Simulation summary

Mg2GaSbN4 (space group Pmn2_1), point defect V_Sb
functional: DD-RSH-CAM
(0/1-) level relative to the valence band maximum: 2.88 eV
(0/1-) level's depth below the conduction band minimum: 0.34 eV

Ga5As3Se3 (space group Pmm2), point defect Cr_Ga, site 2g at 0 0.34 0.01
functional: r²SCAN+rVV10 with HSE06 band edges
(1+/0) level relative to the valence band maximum: 0.08 eV
(1+/0) level's depth below the conduction band minimum: 1.39 eV
(0/1-) level relative to the valence band maximum: 0.93 eV
(0/1-) level's depth below the conduction band minimum: 0.54 eV

tetragonal LaOF (space group P4/nmm), interstitial H
functional: r²SCAN with HSE06 band edges
(1+/1-) level relative to the valence band maximum: 3.43 eV
(1+/1-) level's depth below the conduction band minimum: 2.93 eV

fluorite CaF2, V_F–H_i
functional: DFT-HSE06
remark: the atom fills the vacancy
(2+/0) level relative to the valence band maximum: 4.77 eV
(2+/0) level's depth below the conduction band minimum: 4.68 eV

aragonite-type PrBO3, point defect V_B
functional: DFT-HSE06
remark: 4f levels left out
(2+/1+) level relative to the valence band maximum: 0.82 eV
(2+/1+) level's depth below the conduction band minimum: 5.52 eV
(1+/1-) level relative to the valence band maximum: 2.30 eV
(1+/1-) level's depth below the conduction band minimum: 4.04 eV
(1-/3-) level relative to the valence band maximum: 2.84 eV
(1-/3-) level's depth below the conduction band minimum: 3.51 eV

monoclinic HfO2, Ca_Hf–Ta_Hf
functional: DFT-r2SCAN
remark: the host may rearrange around Ca_Hf–Ta_Hf(+1)
(1+/1-) level relative to the valence band maximum: 0.16 eV

sinoite (Si2N2O), V_O–H_i
functional: DFT-HSE06
remark: v_O–H_i(+3) is lower with its parts further apart; the atom fills the vacancy
(3+/1+) level relative to the valence band maximum: 0.01 eV
(3+/1+) level's depth below the conduction band minimum: 6.59 eV

wurtzite ZnO (space group P6_3mc), V_Zn–V_Zn
functional: DFT-HSE06
remark: the host may rearrange around v_Zn–v_Zn(0); the host may rearrange around v_Zn–v_Zn(-1)
(0/1-) level relative to the valence band maximum: 0.80 eV
(0/1-) level's depth below the conduction band minimum: 1.73 eV

HfS2 (space group R-3m), point defect Fe_Hf
functional: DFT-HSE06
(0/1-) level relative to the valence band maximum: 0.20 eV
(0/1-) level's depth below the conduction band minimum: 1.58 eV
(1-/2-) level relative to the valence band maximum: 1.41 eV
(1-/2-) level's depth below the conduction band minimum: 0.37 eV

CuMgInTe3 (space group Cm), In on Mg's site
functional: r²SCAN+rVV10 with HSE06 band edges
(1+/0) level relative to the valence band maximum: 1.40 eV
(1+/0) level's depth below the conduction band minimum: 0.02 eV

xenotime YPO4 (space group I41/amd), interstitial O
functional: r²SCAN with HSE06 band edges
(1+/0) level relative to the valence band maximum: 1.07 eV
(1+/0) level's depth below the conduction band minimum: 6.75 eV
(0/1-) level relative to the valence band maximum: 3.75 eV
(0/1-) level's depth below the conduction band minimum: 4.08 eV
(1-/2-) level relative to the valence band maximum: 4.72 eV
(1-/2-) level's depth below the conduction band minimum: 3.11 eV

CsYCdSe3 (space group Cmcm), point defect N_Se, site 4c at 0 0.94 0.25
functional: r²SCAN+rVV10 with HSE06 band edges
remark: further charges may be stable
(0/1-) level relative to the valence band maximum: 0.57 eV
(0/1-) level's depth below the conduction band minimum: 2.56 eV